Simulation summary

According to r2SCAN meta-GGA, an O atom (bonded to 1 Ga and 2 Zn; to 1 Ga and 3 Zn without the defect; 3.89 Å from the defect) at interstitial H (charge -1; as a hydroxyl; nearest metals Zn at 2.4 Å, Zn at 2.5 Å, Ga at 2.6 Å, Ga at 2.7 Å and Zn at 2.7 Å) in Ga-Zn-O in the amorphous phase (Ga:Zn at. ratio 1:1) (remark: such values missed their lab check; a learned potential made the glass; metals trap two of the electrons; includes a lasting rearrangement of the glass) has a ¹⁷O QCC (C_Q) of 4.42 MHz and a quadrupolar asymmetry parameter ηQ of 0.79.